First-principles data

Q: What does r2SCAN + T-matrix and Boltzmann transport give for a Mg substitutional on Si (Mg_Si) in 4H-silicon carbide (polytype 4H, cubic (k) Si site, charge state -2, N_def = 1E20 cm^-3, direction-averaged, carrier scattering of phonons omitted) (remark: this method missed its lab check on dopants that give free carriers; the defect's scattering is probably a little low)?
A: The lattice thermal conductivity (LTC) at T = 200 K is 576 W/(m·K), the lattice thermal conductivity (LTC) at T = 400 K is 201 W/(m·K) and the lattice thermal conductivity (LTC) at T = 600 K is 125 W/(m·K).